columbite titanium dioxide, neutral titanium-site vacancy (V_Ti), O-rich limit, 24-atom supercell
functional: vdW-DF-cx
remark: doubtful: it includes the strain energy of another functional's geometry
defect formation energy: 5.4 eV

YSc5N6 (C2/m, No. 12), neutral nitrogen self-interstitial (N_i), 24-atom supercell, elemental reference states
functional: PET-OMat-S (machine-learned potential)
defect formation energy: 2.9 eV

InGa6As2Sb5 (R3m), neutral As interstitial, 42-atom cell, from the pure elements
functional: r2SCAN+D3(BJ)-ATM
remark: doubtful: it includes the strain energy of another functional's geometry
defect formation energy: 2.1 eV

gamma-molybdenum monocarbide (P-6m2, No. 187), neutral carbon-site vacancy (V_C), Mo-rich limit, 36-atom supercell
functional: DFT-PBE
defect formation energy: 1.6 eV

wurtzite zinc sulfide, neutral sulfur-site vacancy (V_S), Zn-rich limit, 36-atom supercell
functional: DFT-PBEsol
defect formation energy: 2.1 eV

GaVC2 (R3m, No. 160), neutral carbon-site vacancy (v_C) (next to 1 Ga and 3 V), 28-atom supercell, elemental reference states
functional: DFT-r2SCAN
remark: doubtful: it includes the strain energy of another functional's geometry
defect formation energy: 1.9 eV

CrGaO3 (R3c, No. 161), neutral oxygen-site vacancy (V_O), 40-atom supercell, elemental reference states
functional: DFT (LDA)
remark: doubtful: it includes the strain energy of another functional's geometry
defect formation energy: 5.3 eV

In4Al2PSb5 (P3m1, No. 156), neutral aluminum-site vacancy (V_Al) (next to 3 P and 1 Sb), 36-atom supercell, elemental reference states
functional: PBE+D3(BJ)
remark: doubtful: it includes the strain energy of another functional's geometry
defect formation energy: 1.6 eV

Zr2TaC (P63/mmc, No. 194), neutral carbon-site vacancy (V_C), 32-atom supercell, elemental reference states
functional: PET-OMAD-S (machine-learned potential)
defect formation energy: 2.0 eV

ordered ScTa0.5Nb0.5O4 (P2, No. 3), neutral oxygen-site vacancy (V_O) (site 3 of 4), 24-atom supercell, elemental reference states
functional: optB88-vdW
remark: doubtful: it includes the strain energy of another functional's geometry
defect formation energy: 7.2 eV

IrPdGe (P4/nmm, No. 129), neutral iridium-site vacancy (V_Ir), 24-atom supercell, elemental reference states
functional: DFT-PBE
defect formation energy: 0.5 eV

MgCd3Zn4O8 (P3m1), neutral Zn interstitial, 32-atom cell, from the pure elements
functional: DFT-PBEsol
defect formation energy: 1.9 eV

vulcanite CuTe (Pmmn), neutral Cu vacancy, 32-atom cell, Te-rich
functional: DFT (LDA)
remark: doubtful: it includes the strain energy of another functional's geometry
defect formation energy: 0.4 eV

NbMoS4 (P-6m2), neutral S vacancy (next to 3 Nb), 24-atom cell, from the pure elements
functional: PBE+D3(BJ)
defect formation energy: 2.8 eV

LaCuGa3 (I4mm, No. 107), neutral gallium-site vacancy (V_Ga) (5-fold site), 25-atom supercell, elemental reference states
functional: DFT-r2SCAN
defect formation energy: 1.9 eV

SrAuSi3 (I4mm, No. 107), neutral silicon-site vacancy (V_Si) (5-fold site), +0.75% biaxial strain in the (001) plane of the ordered structure, 25-atom supercell, referenced to the pure elements
functional: r2SCAN+D3(BJ)
defect formation energy: 1.5 eV

ordered InAs0.25P0.75 (P-43m, No. 215), neutral phosphorus-site vacancy (V_P), 32-atom supercell, elemental reference states
functional: DFT (LDA)
remark: doubtful: it includes the strain energy of another functional's geometry
defect formation energy: 2.9 eV

InGaAl2O6 (R3), neutral Ga vacancy, 40-atom cell, from the pure elements
functional: DFT-PBEsol
defect formation energy: 9.0 eV

HfCo4Al8 (C2/m), neutral Co-on-Al antisite (next to 6 Al and 4 Co), 26-atom cell, from the pure elements
functional: WC
remark: doubtful: it includes the strain energy of another functional's geometry
defect formation energy: 0.4 eV

PbSi3Ge4 (P-4m2, No. 115), neutral antisite silicon on the germanium sublattice (Si_Ge) (next to 2 Pb and 2 Si), 32-atom supercell, elemental reference states
functional: PET-OMAD-S (machine-learned potential)
defect formation energy: 0.2 eV

TaMoS2Se2 (P3m1, No. 156), neutral sulfur-site vacancy (V_S) (next to 3 Ta), 24-atom supercell, elemental reference states
functional: vdW-DF-cx
remark: doubtful: it includes the strain energy of another functional's geometry
defect formation energy: 3.4 eV

stishovite (silica) (P42/mnm, No. 136), neutral oxygen self-interstitial (O_i), Si-rich limit, 24-atom supercell
functional: DFT-PBE
defect formation energy: 9.4 eV

MoAl5 (R-3c), neutral Mo-on-Al antisite (next to 10 Al and 2 Mo), 48-atom cell, Al-rich
functional: r2SCAN+rVV10
defect formation energy: 2.4 eV

Zn2Cd3S4Te (I-4m2), neutral Cd vacancy (next to 4 S), 30-atom cell, from the pure elements
functional: PET-OMat-S (machine-learned potential)
defect formation energy: 3.3 eV

Al6P5As (Pmm2), neutral H interstitial, 24-atom cell, from the pure elements
functional: PET-OMat-S (machine-learned potential)
defect formation energy: 1.5 eV

ordered Zr0.5Ti0.5Si0.5Ge0.5 (Pm, No. 6), neutral titanium-site vacancy (V_Ti) (site 4 of 4), 32-atom supercell, elemental reference states
functional: PET-OMat-S (machine-learned potential)
defect formation energy: 2.4 eV

Cd3SSeTe (P3m1), neutral Se interstitial, 24-atom cell, from the pure elements
functional: PET-OMat-S+D3(BJ) (machine-learned potential)
defect formation energy: 1.3 eV

MgZn2S3 (Cm, No. 8), neutral zinc-site vacancy (V_Zn) (site 2 of 4), 36-atom supercell, elemental reference states
functional: PET-OMat-S (machine-learned potential)
defect formation energy: 4.0 eV

SrAlGe (P-6m2, No. 187), neutral strontium-site vacancy (V_Sr), 24-atom supercell, elemental reference states
functional: DFT-r2SCAN
defect formation energy: 2.6 eV

Rh3Si2 (P-3m1), neutral Si-on-Rh antisite (11-fold site), 30-atom cell, Si-rich
functional: MACE-MPA-0 (machine-learned potential)
defect formation energy: 1.1 eV

spinel magnesium indium oxide (Fd-3m, No. 227), neutral magnesium-site vacancy (V_Mg), 28-atom supercell, elemental reference states
functional: DFT-r2SCAN
defect formation energy: 9.5 eV

ordered Ga0.5Al0.5N (Pmc21, No. 26), neutral aluminum-site vacancy (V_Al), 32-atom supercell, elemental reference states
functional: PET-OMat-S+D3(BJ) (machine-learned potential)
defect formation energy: 9.8 eV